Calculated properties

| compound | space group | system | theory | remark | result |
|---|---|---|---|---|---|
| SnGe | Imm2, no. 44 | - | rSCAN | - | density of states within about 0.2 eV of the Fermi level 0.058 states/eV per atom |
| BiAg2SrP | I4mm, no. 107 | - | DFT (PBEsol) | - | density of states within about 0.2 eV of the Fermi level 0.431 states/eV per atom |
| NiCoRuGe6 | P3m1, no. 156 | - | DFT (r2SCAN) | - | density of states within about 0.2 eV of the Fermi level 0.404 states/eV per atom |
| Bi2Cd | I4122, no. 98 | - | PBE+D3(BJ) | doubtful | density of states within about 0.2 eV of the Fermi level 0.130 states/eV per atom |
| NbTaO2Se2 | - | 2D form | DFT (PBE) | - | density of states within about 0.2 eV of the Fermi level 0.449 states/eV per atom |
| β1-trinickel silicide | - | - | DFT (r2SCAN) | doubtful | density of states within about 0.2 eV of the Fermi level 0.421 states/eV per atom |
| In2Au | Fm-3m, no. 225 | +1% (001) biaxial strain, out-of-plane dimension fixed | PBEsol+D3(BJ) | - | density of states within about 0.2 eV of the Fermi level 0.343 states/eV per atom; mean Fermi velocity 11.40 10⁵ m/s; energy relative to the unstrained cell 2.518 meV/atom; mean in-plane stress, positive in tension 1.774 GPa |
| Sn2Cu3Ni3 | Pm, no. 6 | shear strain of +3% between the [010] and [001] directions | DFT (r2SCAN) | - | density of states within about 0.2 eV of the Fermi level 0.459 states/eV per atom; energy relative to the unstrained cell 2.131 meV/atom; shear stress 1.750 GPa |